Computed values

Crystal  Theory  Remark  Si-I distance in the transition state (breaking bond) [Å]  Magnitude of the transition state's imaginary frequency (rigid slab) [cm-1]  Net Bader charge on the adsorbate in the transition state [e]  Zero-point correction to the forward barrier [eV]
splitting of surface-bound SiClI3 into surface-bound SiClI2 and one iodine adatom on the molybdenum/silicon-terminated (110) face of tetragonal MoSi2  rev-vdW-DF2  the barrier may be too low, as DFT didn't follow the whole path  3.80  40  -0.69  0.00
SiIOC(CH3)(CHC(CH3)(O))(ads) → SiOC(CH3)(CHC(CH3)(O))(ads) + I(ads) on CoSi2(110) (Co/Si-terminated)  rev-vdW-DF2  DFT didn't follow the whole path  2.72  36  -1.29  -0.01